Calculated properties

According to ωB97M-V/SMD//B3LYP-D4 with no outer waters, [Bi(NH₃)₆(H₂O)]³⁺(aq) (capped octahedral, singlet) has a lowest Wiberg bond order from Bi to ammonia of 0.28, a highest Wiberg bond order from Bi to ammonia of 0.38 and a Wiberg bond order from Bi to water of 0.12.